Relaxed structures from a DFT study of these cases:
- a Se vacancy with added 2 H near the interface of amorphous Al2O3 on monolayer WSe2
- a Se vacancy near the interface of amorphous Al2O3 on monolayer WSe2

They can include metastable forms and reference structures, such as a clean host or a free molecule. Learned potentials proposed many of the starting structures, and made any amorphous part.

A periodic cell (Al64H10O100Se31W16, charge +3, net moment 1 μB), relaxed in HSE06+D3(BJ):
221
Lattice="13.1978 0 0 0 11.4296 0 0 0 19.3007" pbc="T T T"
Se 10.991 1.158 1.444
Se 1.103 1.136 1.548
Se 7.723 1.146 1.53
Se 4.402 6.865 1.537
Se 2.747 9.734 1.544
Se 6.059 9.74 1.536
Se 9.344 9.766 1.526
Se 12.655 9.77 1.519
Se 4.397 1.16 1.552
Se 2.744 4.006 1.552
Se 6.066 4.013 1.564
Se 9.363 4.036 1.581
Se 12.608 4.045 1.575
Se 1.089 6.881 1.572
Se 7.721 6.866 1.554
Se 11.003 6.895 1.566
W 2.753 0.197 3.213
W 6.055 0.218 3.199
W 12.583 0.25 3.151
W 9.421 0.258 3.16
W 7.733 3.029 3.209
W 10.989 2.981 3.169
W 1.068 3.055 3.201
W 4.407 3.065 3.212
W 2.762 5.906 3.204
W 6.049 5.932 3.206
W 9.377 5.942 3.236
W 12.628 5.93 3.234
W 1.087 8.816 3.204
W 4.414 8.779 3.188
W 7.708 8.78 3.194
W 11.002 8.824 3.188
H 10.993 1.161 4.109
Se 1.036 1.155 4.832
Se 1.106 6.886 4.835
Se 6.052 9.742 4.836
Se 9.373 9.793 4.816
Se 12.613 9.809 4.839
Se 7.763 1.145 4.853
Se 4.407 1.16 4.866
Se 2.732 4.001 4.863
Se 6.069 4.013 4.856
Se 9.386 3.961 4.858
Se 12.605 3.962 4.856
Se 4.406 6.874 4.852
Se 7.704 6.886 4.866
Se 11.005 6.927 4.886
Se 2.763 9.721 4.854
H 1.284 7.462 7.059
H 1.562 11.217 7.202
H 9.361 6.303 7.494
O 12.182 0.543 7.693
O 6.746 8.932 7.834
O 1.341 10.506 7.81
O 1.315 2.148 7.927
H 7.068 8.002 7.923
O 9.458 10.262 7.892
O 9.456 1.604 8.002
O 9.311 5.474 7.967
O 1.182 7.596 8.012
Al 10.475 0.289 8.138
H 10.741 2.727 8.078
O 4.033 7.352 8.148
O 6.558 0.163 8.199
O 6.721 6.121 8.204
O 7.011 3.338 8.314
O 11.551 3.265 8.277
O 11.935 5.964 8.338
O 11.958 8.92 8.335
O 4.239 1.817 8.376
Al 7.72 10.367 8.445
Al 12.897 2.069 8.463
O 4.285 4.594 8.539
Al 5.06 8.775 8.569
O 4.082 10.215 8.585
Al 12.867 10.492 8.592
Al 5.313 3.192 8.732
Al 12.74 7.362 8.76
Al 5.003 0.287 8.948
Al 7.806 4.941 8.861
Al 10.752 4.853 8.927
Al 8.294 2.328 9.041
Al 5.191 6.182 8.954
Al 2.557 1.921 9.077
Al 2.547 7.245 9.092
Al 10.426 9.372 9.14
Al 2.313 10.215 9.372
O 9.26 3.746 9.559
O 11.212 10.949 9.665
O 2.147 5.74 9.853
O 5.68 7.921 9.928
O 2.599 0.399 10.023
O 9.642 8.114 9.954
O 0.589 10 10.014
O 12.99 1.677 10.203
Al 3.437 4.521 10.181
O 2.756 8.606 10.223
O 8.161 10.297 10.15
O 2.371 3.081 10.424
O 7.701 1.584 10.486
O 5.261 3.22 10.523
O 0.02 7.346 10.485
O 5.027 0.521 10.689
O 7.475 4.951 10.683
O 10.541 5.484 10.69
O 4.746 5.739 10.672
Al 11.842 0.658 11.186
Al 0.882 5.878 11.152
Al 8.444 8.867 11.249
Al 9.117 4.417 11.303
O 13.14 4.35 11.267
Al 8.482 0.166 11.434
Al 6.124 1.719 11.446
Al 10.603 7.188 11.372
Al 13.09 9.132 11.403
Al 0.796 2.677 11.542
O 10.134 0.895 11.638
Al 5.885 4.627 11.603
Al 5.639 7.604 11.601
Al 3.446 0.517 11.659
O 11.383 8.768 11.73
Al 2.891 8.583 12.021
O 8.995 7.367 12.079
O 6.804 8.841 12.123
O 10.332 3.418 12.171
Al 11.64 4.626 12.223
O 12.531 10.756 12.243
O 9.068 10.053 12.441
O 3.516 10.266 12.411
O 6.989 0.41 12.485
O 1.747 0.922 12.525
O 1.92 6.092 12.491
O 12.465 1.771 12.628
O 6.513 3.167 12.623
O 1.212 8.777 12.563
O 6.322 6.263 12.655
O 11.593 6.377 12.695
O 4.257 7.69 12.685
O 4.172 1.781 12.796
O 4.427 4.643 13.035
O 1.683 3.363 13.075
O 8.617 5.004 13.128
Al 10.758 9.922 13.093
Al 10.476 1.852 13.234
Al 7.975 6.636 13.214
Al 0.207 0.42 13.487
Al 2.53 5.001 13.726
O 8.639 2.113 13.794
Al 4.896 6.321 13.836
Al 7.104 9.478 13.766
Al 2.631 1.862 13.878
Al 5.084 3.072 13.891
Al 7.819 3.653 13.869
O 12.125 4.188 13.861
O 10.738 0.016 14.042
Al 7.404 0.908 14.092
Al 3.82 10.289 14.148
Al 11.72 6.98 14.326
Al 1.072 8.882 14.302
Al 0.39 3.459 14.396
O 7.762 7.908 14.415
O 10.884 8.598 14.389
O 5.445 9.838 14.661
O 0.38 10.456 14.711
O 0.82 1.76 14.85
O 6.453 4.205 14.847
O 7.792 10.775 14.759
O 3.213 0.365 14.865
O 6.038 1.699 14.897
O 3.555 3.097 14.947
O 3.466 6.076 14.852
O 2.765 9.016 14.86
O 10.893 2.237 14.995
O 0.121 7.556 14.968
O 1.313 4.813 15.052
Al 11.125 3.975 15.35
O 11.024 5.863 15.517
O 5.754 6.811 15.487
Al 10.539 0.56 15.727
O 9.349 4.104 15.963
Al 10.462 8.848 16.128
Al 7.467 7.523 16.156
O 12.726 3.515 16.27
O 8.867 1.11 16.408
Al 4.291 6.331 16.366
Al 6.523 4.62 16.543
Al 5.647 10.062 16.45
O 9.812 10.382 16.508
Al 0.087 10.475 16.536
Al 8.13 10.836 16.512
Al 3.101 0.446 16.63
O 12.13 0.416 16.561
Al 0.155 1.74 16.63
O 9.312 7.61 16.561
Al 5.981 1.681 16.668
Al 3.53 3.402 16.704
Al 0.811 4.741 16.726
Al 9.576 5.841 16.711
Al 2.92 8.877 16.67
Al 0.084 7.718 16.786
O 7.068 9.129 16.834
O 7.682 5.873 16.931
O 12.047 8.978 16.907
Al 8.866 2.734 17.001
O 4.759 4.7 17.007
O 1.238 9.085 17.03
O 3.952 10.31 16.982
O 6.496 0.071 17.079
O 1.399 0.423 17.078
O 4.233 1.784 17.148
O 7.054 3.012 17.235
O 1.973 3.61 17.402
O 3.655 7.529 17.367
O 0.272 6.182 17.498
O 10.105 2.793 18.245
O 10.426 5.426 18.21
H 11.351 5.695 18.168
H 11.713 2.302 18.329
O 12.7 2.102 18.404
H 10.307 3.753 18.368
H 13.105 2.885 18.791

A periodic cell (Al64H10O100Se31W16, net moment 2 μB), relaxed in HSE06+D3(BJ):
221
Lattice="13.1978 0 0 0 11.4296 0 0 0 19.3007" pbc="T T T"
Se 11.252 0.934 1.525
Se 1.387 0.956 1.569
Se 4.663 0.956 1.585
Se 7.963 0.967 1.569
Se 3.004 3.803 1.612
Se 6.314 3.806 1.613
Se 9.601 3.811 1.646
Se 1.354 6.645 1.63
Se 4.666 6.64 1.594
Se 7.981 6.644 1.611
Se 11.264 6.653 1.649
Se 3.004 9.512 1.584
Se 6.317 9.517 1.574
Se 9.613 9.52 1.561
Se 12.918 9.499 1.552
Se 12.898 3.82 1.658
W 6.321 0.004 3.222
W 9.639 0.018 3.193
W 11.239 2.78 3.236
W 1.353 8.577 3.245
W 4.663 8.556 3.224
W 7.976 8.574 3.229
W 11.261 8.591 3.236
W 3.015 11.422 3.232
W 12.9 11.426 3.16
W 1.359 2.838 3.269
W 7.962 2.843 3.266
W 4.657 2.851 3.257
W 3.024 5.701 3.268
W 6.318 5.711 3.263
W 9.615 5.7 3.293
W 12.901 5.702 3.298
H 10.957 1.09 4.15
Se 6.311 9.533 4.849
Se 1.309 0.915 4.872
Se 4.669 0.934 4.891
Se 8.002 0.927 4.889
Se 9.63 3.741 4.931
Se 12.871 3.73 4.922
Se 3.008 3.79 4.922
Se 6.309 3.8 4.911
Se 1.367 6.671 4.901
Se 4.675 6.668 4.903
Se 7.962 6.687 4.912
Se 11.257 6.696 4.925
Se 3.022 9.517 4.881
Se 9.637 9.57 4.867
Se 12.876 9.588 4.876
H 1.229 7.392 7.016
H 1.571 10.967 6.987
H 9.266 6.22 7.312
O 12.142 0.606 7.682
O 1.312 10.532 7.808
O 1.248 2.295 7.95
H 7.041 8.108 7.899
O 6.699 9.03 7.864
O 9.4 10.332 7.89
O 9.243 5.525 7.971
O 1.116 7.611 7.964
Al 10.432 0.348 8.091
O 9.406 1.657 8.054
H 10.659 2.78 8.091
O 3.97 7.423 8.137
O 6.522 0.283 8.24
O 6.657 6.187 8.224
O 11.466 3.319 8.298
O 6.944 3.403 8.335
O 11.908 8.978 8.329
O 4.173 1.891 8.385
Al 12.832 2.147 8.433
O 11.887 6.004 8.393
Al 7.672 10.468 8.425
O 4.216 4.667 8.546
Al 5.005 8.844 8.536
Al 12.833 10.547 8.537
O 4.041 10.29 8.595
Al 5.243 3.265 8.713
Al 12.688 7.419 8.725
Al 4.949 0.368 8.943
Al 10.676 4.905 8.916
Al 7.742 5.002 8.852
Al 5.119 6.252 8.938
Al 8.219 2.384 9.046
Al 2.489 1.998 9.063
Al 2.475 7.312 9.055
Al 10.376 9.441 9.111
Al 2.267 10.289 9.349
O 9.183 3.809 9.569
O 11.158 11.012 9.646
O 2.097 5.814 9.853
O 5.598 7.998 9.915
O 2.538 0.473 10.013
O 9.591 8.2 9.954
O 0.532 10.092 9.993
O 8.088 10.377 10.144
O 12.925 1.755 10.19
Al 3.382 4.588 10.184
O 2.68 8.673 10.199
O 2.315 3.15 10.433
O 7.639 1.667 10.513
O 5.192 3.294 10.518
O 13.17 7.431 10.463
O 4.965 0.595 10.689
O 7.409 5.024 10.686
O 10.461 5.551 10.691
O 4.693 5.817 10.671
Al 11.782 0.714 11.148
Al 0.815 5.954 11.127
O 13.069 4.428 11.249
Al 8.376 8.941 11.227
Al 9.043 4.478 11.298
Al 8.417 0.236 11.427
Al 10.534 7.261 11.355
Al 13.032 9.208 11.373
Al 6.059 1.788 11.456
Al 0.721 2.755 11.515
Al 3.381 0.591 11.646
O 10.077 0.956 11.621
Al 5.825 4.69 11.596
Al 5.564 7.651 11.575
O 11.332 8.83 11.735
Al 2.824 8.661 11.993
O 8.924 7.437 12.061
O 6.732 8.895 12.101
O 10.269 3.485 12.156
Al 11.568 4.702 12.203
O 12.473 10.827 12.22
O 9.007 10.116 12.424
O 3.457 10.334 12.393
O 6.924 0.464 12.492
O 1.69 0.974 12.52
O 1.836 6.151 12.482
O 1.15 8.849 12.544
O 12.404 1.839 12.613
O 6.45 3.239 12.624
O 6.248 6.326 12.648
O 11.522 6.449 12.681
O 4.181 7.755 12.659
O 4.109 1.847 12.786
O 4.352 4.708 13.016
O 1.606 3.423 13.055
O 8.547 5.073 13.122
Al 10.693 9.983 13.083
Al 10.415 1.918 13.204
Al 7.902 6.703 13.19
Al 0.144 0.488 13.473
O 8.575 2.178 13.744
Al 2.446 5.055 13.711
Al 7.023 9.54 13.741
O 12.054 4.26 13.839
Al 4.81 6.389 13.814
Al 2.559 1.924 13.869
Al 5.025 3.138 13.881
Al 7.775 3.725 13.901
O 10.677 0.076 14.026
Al 7.363 0.966 14.1
Al 3.751 10.352 14.133
Al 11.638 7.046 14.315
Al 1.002 8.944 14.287
Al 0.307 3.511 14.384
O 7.687 7.972 14.39
O 10.798 8.662 14.383
O 5.376 9.899 14.64
O 0.312 10.52 14.685
O 7.732 10.815 14.737
O 0.772 1.823 14.834
O 6.368 4.266 14.837
O 3.379 6.138 14.825
O 2.699 9.077 14.836
O 3.157 0.427 14.851
O 5.984 1.758 14.886
O 3.493 3.157 14.924
O 0.04 7.622 14.942
O 10.815 2.305 14.955
O 1.242 4.858 15.037
Al 11.046 4.035 15.332
O 5.653 6.898 15.444
O 10.92 5.918 15.482
Al 10.488 0.639 15.71
O 9.223 4.149 15.876
Al 7.381 7.587 16.124
Al 10.39 8.914 16.13
O 12.635 3.577 16.232
O 8.759 1.172 16.305
Al 4.208 6.392 16.337
Al 5.579 10.113 16.437
O 12.09 0.51 16.518
Al 6.431 4.662 16.539
O 9.234 7.671 16.541
O 9.753 10.46 16.5
Al 0.027 10.557 16.52
Al 8.064 10.89 16.492
Al 3.043 0.497 16.623
Al 5.917 1.73 16.66
Al 0.15 1.837 16.664
Al 3.445 3.434 16.683
Al 0.725 4.774 16.714
Al 9.463 5.892 16.665
Al 2.851 8.939 16.657
Al 0.027 7.781 16.776
O 7.002 9.187 16.801
O 7.575 5.938 16.854
O 11.982 9.039 16.88
O 1.347 0.462 17.048
Al 8.787 2.78 16.959
O 4.657 4.753 16.973
O 1.17 9.156 16.982
O 3.889 10.365 16.954
O 6.43 0.119 17.051
O 4.172 1.835 17.121
O 6.981 3.067 17.211
O 1.839 3.527 17.299
O 3.597 7.596 17.335
O 0.324 6.259 17.447
O 10.084 2.747 18.112
O 10.183 5.353 18.147
H 11.683 2.26 18.344
O 12.675 2.119 18.39
H 10.245 3.688 18.356
H 10.651 5.946 18.735
H 13.034 2.805 18.972

A periodic cell (Al64H10O100Se31W16, charge -1, net moment 1 μB), relaxed in HSE06+D3(BJ):
221
Lattice="13.1978 0 0 0 11.4296 0 0 0 19.3007" pbc="T T T"
Se 1.077 0.841 1.584
Se 4.333 0.835 1.586
Se 10.947 0.818 1.613
Se 7.609 0.86 1.567
Se 2.656 3.676 1.623
Se 5.958 3.694 1.605
Se 9.241 3.71 1.641
Se 1.008 6.505 1.644
Se 4.323 6.513 1.589
Se 7.647 6.528 1.613
Se 2.668 9.383 1.583
Se 5.987 9.395 1.574
Se 9.294 9.407 1.587
Se 12.58 9.354 1.577
Se 12.544 3.692 1.7
Se 10.935 6.542 1.703
W 4.329 8.429 3.217
W 7.641 8.452 3.233
W 2.698 11.296 3.237
W 5.982 11.312 3.227
W 12.654 11.27 3.224
W 9.249 11.357 3.21
W 1.033 2.7 3.293
W 4.317 2.731 3.261
W 7.596 2.744 3.264
W 10.834 2.695 3.267
W 2.687 5.575 3.273
W 5.976 5.594 3.261
W 9.259 5.581 3.311
W 12.573 5.572 3.334
W 1.026 8.436 3.256
W 10.941 8.48 3.281
H 10.152 1.226 4.212
H 11.711 0.443 4.487
Se 1.05 0.792 4.902
Se 4.342 0.813 4.897
Se 7.627 0.827 4.904
Se 12.517 3.589 4.94
Se 2.677 3.671 4.936
Se 5.954 3.691 4.918
Se 1.048 6.537 4.925
Se 4.337 6.548 4.902
Se 7.612 6.573 4.923
Se 2.704 9.383 4.88
Se 5.965 9.397 4.854
Se 12.591 9.424 4.914
Se 9.281 9.471 4.877
Se 9.241 3.646 4.962
Se 10.913 6.569 4.951
H 1.294 7.37 7.034
H 1.635 11.037 7.023
H 9.44 6.225 7.385
O 12.237 0.62 7.681
H 7.363 8.572 7.731
O 6.878 9.403 7.836
O 9.626 10.332 7.804
O 1.399 10.54 7.813
O 1.3 2.288 7.928
O 9.357 5.457 7.948
O 1.223 7.598 7.979
Al 10.547 0.446 8.142
O 4.122 7.528 8.113
O 9.024 1.186 8.246
O 6.766 6.148 8.151
O 6.543 0.516 8.34
O 6.968 3.422 8.332
O 4.188 1.961 8.397
Al 12.873 2.207 8.448
O 11.547 3.253 8.384
O 11.937 6.027 8.379
O 12.043 8.995 8.359
Al 7.947 10.932 8.383
O 4.289 4.755 8.528
Al 5.223 8.954 8.491
O 4.146 10.333 8.606
Al 12.923 10.585 8.565
Al 5.274 3.323 8.697
Al 12.775 7.413 8.734
Al 10.814 4.766 8.84
Al 7.841 4.987 8.819
Al 5.26 6.325 8.888
Al 4.967 0.447 8.98
Al 2.628 7.347 9.032
Al 2.514 2.041 9.068
Al 8.146 2.365 9.117
Al 10.485 9.474 9.065
Al 2.362 10.309 9.349
O 9.202 3.735 9.549
O 11.277 11.053 9.67
O 5.82 8.033 9.824
O 2.22 5.871 9.874
O 9.676 8.24 9.901
O 2.614 0.504 10.005
O 0.634 10.117 10.015
O 8.27 10.508 10.118
O 13.058 1.757 10.226
Al 3.508 4.629 10.191
O 2.784 8.699 10.191
O 2.375 3.208 10.424
O 5.176 3.398 10.522
O 0.028 7.447 10.479
O 4.818 5.928 10.643
O 5.003 0.642 10.724
O 7.64 1.761 10.661
O 7.491 5.043 10.666
O 10.533 5.526 10.668
Al 0.909 5.991 11.122
Al 8.434 8.982 11.124
Al 11.869 0.738 11.155
Al 9.123 4.459 11.246
O 13.153 4.473 11.26
Al 10.591 7.272 11.296
Al 13.088 9.232 11.37
Al 8.462 0.302 11.453
Al 6.045 1.815 11.548
Al 0.804 2.816 11.485
Al 5.646 7.665 11.491
Al 3.422 0.622 11.649
Al 5.915 4.754 11.576
O 10.147 0.942 11.652
O 11.37 8.868 11.721
O 8.976 7.47 11.981
Al 2.897 8.699 11.979
O 6.8 8.931 12.012
O 10.335 3.491 12.159
Al 11.62 4.736 12.172
O 12.548 10.848 12.236
O 3.514 10.372 12.385
O 1.779 1.007 12.532
O 1.905 6.203 12.493
O 1.221 8.879 12.533
O 8.978 10.101 12.486
O 6.964 0.435 12.557
O 12.461 1.856 12.641
O 6.496 3.294 12.63
O 6.327 6.367 12.63
O 4.27 7.803 12.608
O 11.561 6.484 12.662
O 4.212 1.894 12.782
O 1.691 3.456 13.045
O 4.411 4.772 13.004
O 8.625 5.116 13.113
Al 7.984 6.754 13.146
Al 10.731 10.008 13.075
Al 10.493 1.937 13.21
Al 0.23 0.516 13.464
Al 7.262 9.666 13.589
Al 2.53 5.103 13.702
O 8.631 2.213 13.751
O 12.122 4.296 13.823
Al 4.882 6.474 13.78
Al 2.641 1.969 13.87
Al 5.099 3.218 13.893
Al 7.843 3.771 13.875
O 10.714 0.089 14.037
Al 7.426 1.008 14.141
Al 3.854 10.395 14.114
Al 11.706 7.082 14.29
O 7.791 8.045 14.331
Al 1.09 8.98 14.272
Al 0.383 3.549 14.358
O 10.873 8.7 14.377
O 5.485 9.978 14.592
O 0.408 10.558 14.681
O 3.244 0.473 14.84
O 0.857 1.868 14.835
O 6.445 4.312 14.833
O 3.46 6.197 14.811
O 2.792 9.117 14.817
O 7.834 10.87 14.774
O 6.052 1.817 14.907
O 3.57 3.209 14.923
O 0.114 7.662 14.921
O 10.885 2.333 14.961
O 1.319 4.892 15.022
Al 11.123 4.072 15.318
O 5.731 6.977 15.406
O 11.002 5.956 15.473
Al 10.557 0.666 15.715
O 9.313 4.188 15.886
Al 7.459 7.656 16.059
Al 10.476 8.957 16.122
O 12.712 3.614 16.229
O 8.852 1.212 16.347
Al 4.303 6.448 16.313
Al 5.681 10.168 16.369
O 12.172 0.537 16.501
Al 6.522 4.705 16.531
O 9.315 7.718 16.518
O 9.842 10.495 16.532
Al 0.117 10.591 16.506
Al 8.15 10.922 16.521
Al 3.132 0.538 16.609
Al 0.218 1.87 16.649
Al 9.534 5.94 16.64
Al 2.948 8.981 16.635
Al 5.999 1.778 16.678
Al 3.529 3.488 16.682
Al 0.804 4.814 16.699
O 7.648 6.001 16.807
Al 0.113 7.819 16.75
O 7.087 9.233 16.794
O 12.073 9.079 16.868
O 3.987 10.407 16.925
O 1.433 0.505 17.042
Al 8.881 2.827 16.974
O 4.749 4.808 16.958
O 1.262 9.191 16.963
O 6.51 0.165 17.057
O 4.25 1.886 17.126
O 7.069 3.118 17.224
O 1.93 3.593 17.306
O 3.679 7.635 17.325
O 0.407 6.301 17.429
O 10.173 2.802 18.139
O 10.223 5.398 18.138
H 11.731 2.293 18.331
O 12.724 2.127 18.382
H 10.328 3.748 18.37
H 10.575 6.008 18.787
H 13.081 2.802 18.976

A periodic cell (Al64H10O100Se31W16), relaxed in HSE06+D3(BJ):
221
Lattice="13.1978 0 0 0 11.4296 0 0 0 19.3007" pbc="T T T"
Se 7.607 1.044 1.521
Se 9.29 9.541 1.523
Se 5.981 9.576 1.528
Se 1.061 1.022 1.56
Se 4.324 1.027 1.552
Se 10.905 1.009 1.575
Se 2.705 3.892 1.564
Se 6.014 3.865 1.584
Se 9.329 3.86 1.646
Se 12.58 3.926 1.624
Se 4.348 6.71 1.552
Se 7.67 6.681 1.571
Se 10.942 6.741 1.636
Se 1.02 6.752 1.608
Se 2.664 9.594 1.557
Se 12.572 9.646 1.59
W 9.21 0.026 3.175
W 2.691 0.074 3.219
W 5.981 0.065 3.184
W 12.601 0.196 3.207
W 1.065 2.935 3.225
W 4.343 2.924 3.222
W 7.651 2.885 3.247
W 11.04 2.857 3.246
W 2.704 5.786 3.227
W 6 5.773 3.226
W 4.331 8.627 3.183
W 7.634 8.612 3.185
W 1.023 8.678 3.233
W 10.917 8.67 3.242
W 9.302 5.762 3.275
W 12.588 5.795 3.289
H 11.728 1.443 4.268
H 10.123 0.58 4.484
Se 5.972 9.582 4.817
Se 9.241 9.589 4.846
Se 4.352 1.012 4.863
Se 7.619 0.977 4.869
Se 1.054 1.052 4.884
Se 9.349 3.781 4.893
Se 2.708 3.883 4.888
Se 5.997 3.867 4.883
Se 12.626 3.85 4.924
Se 4.354 6.74 4.863
Se 7.632 6.735 4.887
Se 1.062 6.766 4.877
Se 10.932 6.768 4.924
Se 2.707 9.591 4.859
Se 12.549 9.71 4.859
H 1.297 7.395 7.053
H 1.63 11.053 7.087
H 9.422 6.203 7.442
O 12.21 0.562 7.691
H 7.329 8.46 7.787
O 6.856 9.304 7.839
O 9.604 10.254 7.815
O 1.379 10.492 7.825
O 1.286 2.207 7.938
O 9.341 5.4 7.953
O 1.216 7.556 8.008
O 4.106 7.458 8.133
Al 10.522 0.37 8.16
O 9.001 1.116 8.246
O 6.751 6.083 8.155
O 6.511 0.413 8.321
O 6.956 3.352 8.338
O 4.174 1.893 8.41
O 11.549 3.214 8.366
O 11.914 5.983 8.366
O 12.029 8.936 8.358
Al 7.922 10.846 8.398
Al 12.856 2.146 8.466
O 4.279 4.684 8.543
Al 5.202 8.886 8.519
O 4.12 10.261 8.618
Al 12.901 10.528 8.583
Al 5.263 3.252 8.72
Al 12.762 7.357 8.749
Al 10.805 4.714 8.847
Al 7.826 4.923 8.829
Al 5.248 6.256 8.907
Al 4.947 0.374 8.992
Al 2.5 1.973 9.086
Al 8.145 2.305 9.127
Al 2.617 7.282 9.062
Al 10.47 9.401 9.078
Al 2.341 10.241 9.371
O 9.198 3.674 9.554
O 11.258 10.985 9.681
O 5.807 7.961 9.846
O 2.203 5.802 9.889
O 9.657 8.168 9.91
O 2.596 0.437 10.022
O 0.615 10.046 10.027
O 8.25 10.437 10.131
O 13.035 1.693 10.238
Al 3.492 4.563 10.205
O 2.772 8.634 10.218
O 2.36 3.141 10.439
O 5.167 3.328 10.54
O 0.011 7.379 10.493
O 4.986 0.577 10.735
O 7.622 1.691 10.659
O 7.478 4.976 10.674
O 10.525 5.463 10.675
O 4.801 5.858 10.66
Al 0.896 5.926 11.142
Al 8.42 8.915 11.143
Al 11.85 0.677 11.172
Al 9.113 4.398 11.256
O 13.142 4.405 11.277
Al 10.579 7.206 11.309
Al 13.072 9.165 11.385
Al 8.443 0.235 11.464
Al 0.791 2.746 11.506
Al 5.634 7.604 11.516
Al 6.03 1.755 11.554
Al 5.903 4.691 11.592
Al 3.407 0.557 11.666
O 10.128 0.878 11.664
O 11.352 8.806 11.725
O 8.966 7.407 11.999
Al 2.882 8.628 12.007
O 6.788 8.868 12.033
O 10.32 3.426 12.172
Al 11.608 4.669 12.185
O 12.528 10.782 12.251
O 3.494 10.309 12.405
O 1.758 0.954 12.545
O 1.897 6.148 12.509
O 8.963 10.04 12.501
O 6.945 0.379 12.563
O 6.483 3.229 12.645
O 6.318 6.301 12.647
O 4.262 7.738 12.636
O 1.203 8.817 12.551
O 12.442 1.792 12.653
O 11.553 6.419 12.672
O 4.194 1.832 12.799
O 4.4 4.709 13.025
O 1.68 3.4 13.066
O 8.615 5.052 13.122
Al 10.719 9.949 13.082
Al 10.476 1.873 13.226
Al 7.976 6.691 13.165
Al 0.211 0.455 13.478
Al 7.251 9.599 13.611
Al 2.523 5.049 13.72
O 8.616 2.15 13.778
O 12.107 4.23 13.837
Al 4.88 6.406 13.805
Al 2.628 1.911 13.884
Al 5.083 3.157 13.911
Al 7.828 3.71 13.883
O 10.699 0.03 14.05
Al 7.397 0.949 14.145
Al 3.838 10.336 14.133
Al 11.699 7.02 14.298
Al 1.073 8.923 14.287
Al 0.374 3.498 14.374
O 7.775 7.98 14.353
O 10.868 8.64 14.383
O 5.467 9.916 14.615
O 0.39 10.499 14.702
O 6.44 4.257 14.85
O 3.457 6.135 14.836
O 2.772 9.058 14.837
O 7.813 10.819 14.79
O 3.221 0.414 14.857
O 0.83 1.81 14.851
O 6.03 1.759 14.923
O 3.551 3.153 14.946
O 0.105 7.6 14.942
O 10.872 2.27 14.984
O 1.301 4.849 15.039
Al 11.107 4.012 15.327
O 5.736 6.899 15.446
O 11.001 5.898 15.486
Al 10.532 0.598 15.729
O 9.306 4.137 15.91
Al 7.456 7.592 16.087
Al 10.461 8.898 16.123
O 12.704 3.556 16.248
Al 4.295 6.385 16.341
O 8.851 1.15 16.394
Al 5.664 10.11 16.389
O 12.14 0.464 16.53
Al 6.521 4.656 16.547
O 9.304 7.659 16.52
O 9.82 10.428 16.538
Al 0.094 10.523 16.525
Al 8.13 10.864 16.537
Al 3.108 0.483 16.625
Al 0.166 1.795 16.642
Al 5.979 1.723 16.693
Al 3.522 3.444 16.704
Al 0.79 4.769 16.712
Al 9.546 5.887 16.669
Al 2.929 8.922 16.651
Al 0.086 7.761 16.763
O 7.072 9.174 16.816
O 7.662 5.935 16.868
O 12.052 9.023 16.883
O 3.965 10.35 16.947
Al 8.865 2.773 16.987
O 4.751 4.751 16.986
O 1.243 9.125 16.993
O 6.492 0.11 17.077
O 1.406 0.457 17.063
O 4.228 1.831 17.146
O 7.055 3.06 17.239
O 3.646 7.568 17.345
O 1.944 3.612 17.361
O 0.281 6.226 17.461
O 10.139 2.808 18.179
O 10.35 5.436 18.166
H 11.248 5.769 18.244
H 11.696 2.292 18.336
O 12.688 2.101 18.392
H 10.311 3.762 18.364
H 13.074 2.821 18.906
